Simulation summary

DFT-r2SCAN gives the Σ9 (771)/(-5-57)[1-10] asymmetric tilt grain boundary in rock-salt MgO (remark: not checked against measurements) a work of separation of 2.72 J/m².